{"formula": "hydroxylated m-HfO2(-111) with terminal and bridging OH coverages of 2.3 and 2.3 nm⁻²", "case": "Br atom (bonded to Br; accepting an H bond from O) of intact adsorbed Br2, coverage 0.76 per nm²", "xc": "PBEsol ΔSCF on r2SCAN+rVV10 geometries", "remark": "its lab check passed, but had no case like this", "Br 3d5/2 binding energy (referenced to the vacuum level of the adsorbate-free surface, calibrated to one measured line) [eV]": 74.48}